Crystal & Space group & Method & Calculated density [g/cm3] & E_coh per atom [eV atom⁻¹] & Density of states at the Fermi level [per eV per atom] \\
\hline
TiCrSi & P6̄2m, hexagonal & r²SCAN & 5.11 & 4.83 & 0.32 \\